Computed values

Task: estimate the r²SCAN+rVV10, against HSE06's band edges result for a Na substitutional on Mg in Mg3ZnTe4 (space group P-43m).
Answer: defect's acceptor level, above the valence-band top 0.65 eV and defect's deepest level, from the nearer band edge 0.65 eV

Q: What does the study of a defect (r²SCAN+rVV10, against HSE06's band edges) give for Br in an interstitial position in Cd2Sn2SbAs3 (space group C2)?
A: The defect's formation energy in mid-gap, under the growth that favours it is 2.15 eV and the interstitial's formation energy in mid-gap, from its element is 0.67 eV.

Q: What does r2SCAN meta-GGA give for the (131) surface of Sc6Se5 (space group C2/m)?
A: The surface energy is 0.46 J/m2.

Task: estimate the the study of a defect (r²SCAN, against HSE06's band edges) result for a Cr substitutional on Lu in Lu2Mo3O12 (space group Pbcn).
Answer: defect's formation energy in mid-gap, under the growth that favours it 0.30 eV

Task: estimate the r2SCAN meta-GGA result for Cu2HgSnTeSe3 (space group Cm).
Answer: net magnetic moment 0.00 μB/atom

Q: What does r2SCAN meta-GGA give for NbMo15 (space group Pm-3m) (no spin)?
A: The formation energy is -0.03 eV/atom.

Task: estimate the r²SCAN+rVV10 result for II-Ni4Nb2O9.
Answer: net magnetic moment 0.00 μB/atom

Q: What does a hydrogen-like model (on r²SCAN's band mass) give for Al in an interstitial position in Ga4SnO8 (space group C2/m) (remark: a hydrogen-like estimate)?
A: The defect's donor level, below the conduction-band bottom is 0.04 eV.

Q: What does HSE06 hybrid DFT give for BaPbTi2O6 (space group Amm2)?
A: The net magnetic moment is 0.00 μB/atom.

Q: What does r2SCAN meta-GGA give for the (210) surface plane of ErIrP (space group Pnma)?
A: The surface energy is 1.21 J/m2.

Q: What does r2SCAN meta-GGA give for Co7Pt3 (space group C2/m)?
A: The largest atomic moment is 2.15 μB, the magnetisation is 1.41 T, the size of the spin polarisation at Fermi level is 65 % and the lead of parallel spins over the best other order is 75 meV per magnetic atom.

Q: What does r²SCANh give for Sr16Rh8Ta7SbO48 (space group I4/m)?
A: The calculated band gap is 2.33 eV.